| Compound | Space group | Case | Functional | Remark | Isotropic hyperfine parameter a for zirconium-91 [MHz] |
|---|---|---|---|---|---|
| monoclinic ZrO₂ | - | substitutional Ca on the Zr site complexed with substitutional Ta on the Zr site, charge -2, spin 1/2, about C1 symmetry, nucleus: Zr with 7 O at 1.98 to 2.34 Å, 3.9 Å from the atom with the most spin | DD-PBE0 on HSE06 geometries | hardly checked against measurements for such a metal; the isotropic part is numerically unsure by about 3 MHz; the isotropic part lacks core polarization | 7.11 |
| HfZrO₄ | Pc, #7 | substitutional Sc on the Hf site complexed with a H interstitial, polar orthorhombic phase, Hf and Zr in alternate (001) planes, charge +1, spin 1/2, about C1 symmetry, nucleus: Zr with 7 O at 2.02 to 2.28 Å, 2.28 Å from the atom with the most spin | DD-PBE0 on HSE06 geometries | the isotropic part is numerically unsure by about 3 MHz; the isotropic part lacks core polarization | 7.38 |